Simulation summary

scheelite-type AgTcO₄ (I4₁/a, No. 88) by HSE06 => ΔHf -1.04 eV per atom
HfOS (P213) by r2SCAN => average volume per atom 15.3 A^3/atom
Cu2GeSeS2 (Imm2), (010) surface by r2SCAN => workfunction 4.64 eV
Zn₈Ti₇TcN₁₆ (P1, No. 1) by r2SCAN (remark: the magnetic order is undecided) => net magnetization 0.03 Bohr magnetons per atom
K₂Fe₄O₇ (P3̄1m, No. 162) by r²SCAN+U => incompressibility 126 GPa
ordered W₀.₅Mo₀.₅O₂ (Cmmm, No. 65) by r²SCAN+U => calculated lowest direct bandgap 0.51 eV
TiNiGe (Pnma, No. 62) by r2SCAN => incompressibility 172 GPa
Na₄GaTiSi₂O₈(PO₄) (Cc, No. 9) by r2SCAN => D_calc 3.35 g/cm^3, E_hull (compound itself excluded from the hull) 40 meV per atom, cohesive energy 5.42 eV per atom
Zr4CuGe (P4/mcc), (211) surface by r2SCAN => surface energy 1.77 J/m2
Ag2CdSiS4 (Pmn21) by r2SCAN => D_calc 4.53 g/cm^3, E_hull (compound itself excluded from the hull) -13 meV per atom, cohesive energy 3.48 eV per atom
Zr₄N₅ (C2/m, No. 12), Cdᵢ by r2SCAN (remark: with one Zr atom pushed out of its site) => change in cell volume induced by one extra cadmium atom 4.5 Å3
ZnSb₂Te₄ (R3̄m, No. 166) by r²SCAN+D4 => incompressibility 31 GPa
Sr₃MoO₆ (R3̄, No. 148) by r²SCAN+rVV10 => ΔHf -2.90 eV per atom
W₁₁Al₄ (P1̄, No. 2), (11̄0) surface by r2SCAN => surface energy 3.09 J/m2
BaIn (Cmcm, No. 63) by r²SCAN+rVV10 => incompressibility 26 GPa
CuCdAlS₃ (Cm, No. 8), As_S by the study of a defect (r²SCAN, against HSE06's band edges) => defect formation energy at mid-gap under the most favorable growth conditions 0.85 eV
LiMg₂InTe₄ (I4̄2m, No. 121), (102) surface by r2SCAN => ionization potential 5.65 eV
MgCd₂Te₂S (Cmc2₁, No. 36) by r²SCAN+rVV10 => net magnetization 0.00 Bohr magnetons per atom
Ba₂Pt (R3̄m, No. 166) by r2SCAN => net magnetization 0.00 Bohr magnetons per atom
Ba₂NiIr (R3m, No. 160) by r2SCAN => ΔHf -0.20 eV per atom
MgCd₁₆Zn₁₆Te₂₄Se₈ (P1, No. 1), spin-unpolarized by r²SCAN+rVV10 => ΔHf -0.55 eV per atom
LiTa₆O₁₅ (Pmc2₁, No. 26) by HSE06 => D_calc 7.59 g/cm^3, E_hull (compound itself excluded from the hull) 80 meV per atom
ScNbSi (P4/nmm, No. 129) by revTPSS => D_calc 5.02 g/cm^3, electronic density of states at the Fermi level N(EF) 1.12 per eV per atom
Ag5In2 (Cccm) by r2SCAN => average volume per atom 19.2 A^3/atom